β-Si3N4(0001) with 6.0 NH2 and 6.0 NH per nm², reaction N-HfCl3* + NH3 → N-HfCl2(NH2)* + HCl (co-reactant's ligand exchange; following N-H* + HfCl4 → N-HfCl3* + HCl; the grafted Hf is bonded to one N and three NH2 of the surface), 1.50 nm² cell by HSE06-D3(BJ)//r2SCAN+rVV10 (remark: r2SCAN+rVV10 missed its lab check on barriers) -> barrier height referenced to the adsorbed state 1.45 eV, apparent activation energy (TS relative to the separated reactants) 0.90 eV, reverse barrier relative to an intermediate state 1.13 eV, overall reaction barrier, maximum energy rise from any state to a subsequent state, including product desorption 1.79 eV
methylated a-SiO2 representing SiOCH, with surface densities of 2.8 nm⁻² for Si-CH3 and 1.4 nm⁻² for OH, reaction OH* + nPrCOOH → C4H7O2* + H2O (nPrCOOH = butanoic acid), surface cell area 1.45 nm² by rev-vdW-DF2//r2SCAN+rVV10 (remark: r2SCAN+rVV10 missed its lab check on barriers; one patch of a glass that a learned potential made; the slab may have a lower form) -> surface reaction barrier starting from the adsorbed state 0.83 eV, apparent barrier (transition state vs. separated reactants) -0.08 eV
otherwise H-terminated Si(001)-(2×1) with rebonded SB steps, reaction GeH3SiH3(g) → GeH3* + SiH3* (dissociative adsorption) at two neighbouring rebonded atoms at a step's foot (bare Si and bare Si), 4.73 nm² supercell by RPBE//r2SCAN+rVV10 (remark: r2SCAN+rVV10 missed its lab check on barriers) -> barrier height referenced to the adsorbed state 0.28 eV, apparent activation energy (TS relative to the separated reactants) 0.34 eV, maximum uphill energy along the reaction pathway, from any state to any later one 0.34 eV
clean TiN(100) surface, reaction Ru(EtCp)2 → C14H17Ru* + H* (by C-H scission, on the surface's metal atoms; Ru(EtCp)2 = bis(ethylcyclopentadienyl)ruthenium), surface cell area 1.16 nm² by optB88-vdW//r2SCAN+rVV10 (remark: r2SCAN+rVV10 missed its lab check on barriers; crowded by its periodic images; its electronic state is in doubt) -> surface reaction barrier starting from the adsorbed state 1.31 eV
clean molybdenum (110) surface, reaction Ru(EtCp)(NC4H4) → Ru(EtCp)* + NC4H4* (Ru(EtCp)(NC4H4) = (ethylcyclopentadienyl)(pyrrolyl)ruthenium), surface cell area 1.12 nm² by RPBE//r2SCAN+rVV10 (remark: r2SCAN+rVV10 missed its lab check on barriers; a higher saddle may lie on the way; the adsorbed molecule has a nearly broken bond) -> surface reaction barrier starting from the adsorbed state 0.09 eV
adsorbate-free amorphous HfO2, ligand transfer O* + TiF4 → O-TiF3* + F*, which hands F to a top Hf atom (originally bonded to 5 O), 1.19 nm² supercell by HSE06-D3(BJ)//r2SCAN+rVV10 (remark: not checked against measurements; a higher saddle may lie on the way; a ligand has nearly transferred in the adsorbed state; one patch of a glass that a learned potential made) -> E(TS) − E(adsorbed state) 0.93 eV
Ge(100)-(2×1), with one Cl on each dimer atom, etch step (*Ge)2(*GeCl)GeCl + Br2(g) → (*Ge)2GeBrCl + *GeBrCl (Br2 breaking the Ge-Ge dimer bond), 1.28 nm² cell by r2SCAN+rVV10 (remark: this method missed its lab check on barriers; a lower path may exist) -> E_act (adsorbed reactants → TS) 0.40 eV, E(TS) − E(separated reactants) 0.19 eV, energy barrier for the reverse reaction 1.20 eV, largest energy rise from any state to a later one on the reaction profile (overall barrier) 0.40 eV
hydroxylated α-Al2O3(0001) surface (15.3 bridging OH nm⁻²), reaction O-H* + Si(OEt)4 → O-Si(OEt)3* + EtOH (first ligand exchange), 1.37 nm² supercell by RPBE//r2SCAN+rVV10 (remark: r2SCAN+rVV10 missed its lab check on barriers; a lower path may exist; the saddle covers only part of the step) -> barrier height referenced to the adsorbed state 1.49 eV, apparent activation energy (TS relative to the separated reactants) 1.85 eV, E_b,rev referenced to the adsorbed products 1.31 eV, overall reaction barrier, maximum energy rise from any state to a subsequent state, including product desorption 2.02 eV
Ru(0001) with O adatoms occupying one in four hcp hollows in a (2×2) array, reaction SiMe3(NMe2) → SiMe3* + NMe2* (dissociative adsorption), 1.01 nm² supercell by RPBE//r2SCAN+rVV10 (remark: r2SCAN+rVV10 missed its lab check on barriers; a higher saddle may lie on the way) -> barrier height referenced to the adsorbed state 1.67 eV, apparent activation energy (TS relative to the separated reactants) 1.86 eV, activation energy for the back reaction 1.24 eV, maximum uphill energy along the reaction pathway, from any state to any later one 1.86 eV
Si(001) 2×1 surface without co-adsorbates, reaction Cl* + H* → HCl(g) (recombinative desorption) at neighbouring atoms of two dimers in one row (Si-Cl and C-H), 2.36 nm² supercell by r2SCAN+rVV10 (remark: this method missed its lab check on barriers; a higher saddle may lie on the way; a state with two lone dangling bonds may have a lower, spin-polarized form; other bonds change too; the surface rearranged as it relaxed) -> energy barrier 2.60 eV, E_b,rev referenced to the adsorbed products 0.02 eV, overall reaction barrier, maximum energy rise from any state to a subsequent state, including product desorption 2.87 eV
clean copper (111) surface, reaction AlMe3 → C3H8Al* + H* (by C-H scission; AlMe3 = trimethylaluminium), surface cell area 0.88 nm² by optB88-vdW//r2SCAN+rVV10 (remark: r2SCAN+rVV10 missed its lab check on barriers) -> surface reaction barrier starting from the adsorbed state 1.19 eV, apparent barrier (transition state vs. separated reactants) 0.42 eV
hydroxylated wurtzite ZnO(0001), with 5.6 bridging OH per nm², reaction O-H* + GaEt3 → O-GaEt2* + C2H6 (first ligand exchange), 1.08 nm² cell by HSE06-D3(BJ)//r2SCAN+rVV10 (remark: r2SCAN+rVV10 missed its lab check on barriers; the polar slab has an unscreened field) -> energy barrier measured from an intermediate 1.07 eV, apparent activation energy (TS relative to the separated reactants) -1.05 eV, E_b,rev referenced to the adsorbed products 1.53 eV
organosilica glass (SiCOH) with Si:CH3 = 3:2 (model composition Si27C18O45H54), reaction Si-CH3 + HCl → Si-Cl + CH4 of one molecule with one Si-CH3 bond, at the bond with the most stable TS found by rev-vdW-DF2 on r2SCAN+rVV10 geometries (remark: barely checked against measurements; the glass is a bond-switching model; probably about 0.2 eV too low, to judge by coupled cluster on molecules) -> E_act with respect to the molecule's most favorable state next to the bond 1.64 eV
a-Si:H with C_H = 10 at.% (simulation cell: H12Si108), reaction Si-H + H2 → Si-H + H2 of one molecule with one Si-H bond, avg. over 3 typical bond sites by r2SCAN+rVV10 (remark: barely checked against measurements; a learned potential made the glass; probably about 0.2 eV too low, to judge by coupled cluster on molecules) -> E_act with respect to the molecule's most favorable state next to the bond 2.29 eV
bare rutile TiO2(110), reaction HfCl4 → HfCl3* + Cl* (dissociative adsorption), 1.15 nm² supercell by HSE06-D3(BJ)//r2SCAN+rVV10 (remark: r2SCAN+rVV10 missed its lab check on barriers; sensitive to the slab's thickness) -> barrier height referenced to the adsorbed state 0.36 eV, apparent activation energy (TS relative to the separated reactants) -2.16 eV, activation energy for the back reaction 0.02 eV, maximum uphill energy along the reaction pathway, from any state to any later one 0.36 eV
bare W(110), reaction C5H7O2* + H2O → Hacac + OH* at a full inhibitor layer of acetylacetone (enol) (bound by Hacac → C5H7O2* + ½ H2; 2.7 per nm²), 1.48 nm² cell by r2SCAN+rVV10 (remark: this method missed its lab check on layers' densities and losses) -> surface reaction barrier starting from the adsorbed state 0.55 eV, apparent barrier (transition state vs. separated reactants) 0.13 eV, E(adsorbed products) − E(separated reactants) 0.06 eV, net reaction energy with reactants and products at infinite separation 2.45 eV, reaction energy including product desorption, relative to the separated reactants, with the surface annealed 1.88 eV, energy of desorption of the volatile product 2.38 eV